Crystal & Space group & Case & Functional & Remark & Isotropic ⁹¹Zr HFCC [MHz] \\
\hline
HfZrO4 & Pc & interstitial H next to interstitial O, polar orthorhombic phase, Hf and Zr in alternate (001) planes, charge 0, spin 1/2, about C1 symmetry, nucleus: Zr with 8 O at 2.08 to 2.25 Å, 2.23 Å from the atom with the most spin & PBEsol on HSE06 geometries & this charge is never the stable one; the isotropic part is numerically unsure by about 3 MHz; the isotropic part lacks core polarization & 10.2 \\
monoclinic ZrO$_2$ & - & H$_{i}$–H$_{i}$, charge -1, spin 1/2, about C1 symmetry, nucleus: Zr with 7 O at 2.08 to 2.26 Å, 3.24 Å from the atom with the most spin & r2SCAN on HSE06 geometries & hardly checked against measurements for such a metal; this charge is never the stable one; much of the isotropic part may be the PAW potential's error; the isotropic part is numerically unsure by about 3 MHz; the orbital term is left out, and may be large; the isotropic part lacks core polarization; in a test radical the isotropic part was over 25% off the all-electron value & 23.1 \\